Simulation summary

DFT-r2SCAN run on hexagonal MnPtGa, dilute Al solute (remark: it replaces Ga) finished: solution energy at the solubility limit = -0.01 eV, volume change = -0.4 Å³ per solute atom
r²SCAN with HSE06 band edges run on MgO2 (space group #205), O vacancy (VO) finished: acceptor ionization energy (0/-) = 3.25 eV, charge-state transition level (0/-) under the CBM = 3.11 eV, charge-state transition level (-/2-) referenced to the VBM = 4.30 eV, charge-state transition level (-/2-) under the CBM = 2.05 eV
r²SCAN with HSE06 band edges run on ordered Mg0.5Cd0.25Zn0.25S (space group #121), Mg-site Li (LiMg), under the most favorable growth conditions for the defect finished: formation energy with the Fermi level at midgap = 0.26 eV
r²SCAN+rVV10 run on SeS (space group Fddd), (010) surface, ending in S over 2 Se finished: outward relaxation of surface S atoms relative to the slab center = -0.03 Å